Calculated properties

According to r2SCAN+rVV10, the band of the Si-O stretch of O bonded to Hf and Si (mixed with the Hf-O stretch of O bonded to Hf and Si; one mode per cell) at the reacting site after the step O-Hf(OMe)3* + H2O → O-Hf(OH)(OMe)2* + MeOH (earlier: Hf(OMe)4 monomer binds at O-H and loses OMe as MeOH) on hydroxylated α-cristobalite SiO$_2$(101) (single silanols, 4.9 OH/nm²) (A$_{cell}$ = 1.6 nm²) (remark: the product may have lower forms) has a mean length of the stretching bonds of 1.604 Å, a Cartesian force constant between the bond's two atoms (along the bond) of 27.2 eV/Å² and a share of the named motion in the band of 55 %.
According to DFT (PBEsol), the band of the antisymmetric C-H stretch of CH3 bonded to S (2 modes per cell) at the reacting site after the step OH* + MeSO3H → O3SMe* + H2O on OH-covered monoclinic HfO$_2$(-111) (2.3 terminal OH nm⁻², 2.3 bridging OH nm⁻²) (A$_{cell}$ = 1.3 nm²) (remark: the product may have lower forms) has a mean length of the stretching bonds of 1.100 Å.
At the DFT (PBEsol) level, the band of the symmetric N-H stretch of hydrogen-bonded NH2 bonded to Hf and Si (one mode per cell) at the reacting site after the step N-HfCl3* + N2H4 → N-HfCl2(NHNH2)* + HCl (earlier: HfCl4 binds at N-H and loses Cl as HCl) on (0001) face of beta-Si$_3$N$_4$ carrying 6.0 NH$_2$ sites and 6.0 NH sites per nm² (A$_{cell}$ = 1.5 nm²) (remark: the product may have lower forms) shows a mean length of the stretching bonds of 1.040 Å.